DFT results

With HSE03, we obtain for the (112̄0) surface plane of Ni₂CuAl₂ (R3m) (9.3 Å thick layer) (remark: doubtful: it includes the strain energy of another functional's geometry) a surface energy of 1.58 J/m2.

With r²SCAN, we obtain for the neutral platinum self-interstitial (Ptᵢ) in BaPtAl₆ (P4/mmm) (32-atom simulation cell) a largest shift of a host atom of 0.089 Å.

With GGA-PBEsol, we obtain for the (110) surface of Zr2FeIn (P4/mmm) (11.1 Å film) a net moment of 0.00 μB/atom.

With GGA-PBEsol, we obtain for arsenic on the sulfur site (AsS) (site 2 of 3) in Cd₂STe (P3m1) (substituted fraction x = 1/9) a substitution energy of 1.70 eV.

With r²SCAN+D3(BJ), we obtain for a neutral interstitial oxygen atom (Oᵢ) in CsRbPdSe₂ (Imm2) (35-atom simulation cell) a theoretical widest gap near the Fermi level of 1.161 eV and a theoretical gap between filled and empty levels of 1.161 eV.

Calculations on Sn₄TeS₇ (Fmm2) with HSE06+D3(BJ) yield a theoretical band gap of 1.11 eV.

With SCAN, we obtain for a neutral lithium vacancy defect (VLi) (site 1 of 6) in Li₃TaO₄ (P2/c) (48-atom simulation cell) a net spin moment of the cell of 1 μB and a largest spin moment on one atom of 0.544 μB.

Calculations on a film with its surfaces parallel to the (010) planes of Y₂ScRh₃ (thickness ≈ 14 Å, indexed as {110} in the underlying cubic cell, Co substituted for the outermost Rh) with GGA-PBEsol yield a mean distance to the nearest neighbour of 2.719 Å, a height between the outermost atoms of 11.65 Å and a distance from a replaced site to the nearest atom of the rest of the film of 2.490 Å.

Calculations on germanium on the arsenic site (GeAs) (site 3 of 4) in In₃Al₃N₂As₄ (P3m1) (substituted fraction x = 1/12) with GGA-PBEsol yield a substitution energy of 1.69 eV.

Calculations on the (101̄0) surface plane of kotulskite (PdTe) (10.8 Å thick layer) with GGA-PBEsol yield a surface energy of 0.59 J/m2.

Calculations on LaRhP (P6₃/mmc) with HSE yield a density of states within about 0.2 eV of the Fermi level of 0.509 states/eV per atom.

Calculations on neutral antisite yttrium on the platinum sublattice (YPt) (site 4 of 4) in CaY₃Pt₈ (P3m1) (36-atom host supercell, chemical potentials taken from the elemental phases) with r²SCAN+rVV10+SOC (remark: doubtful: it includes the strain energy of another functional's geometry) yield a defect formation energy of 0.95 eV.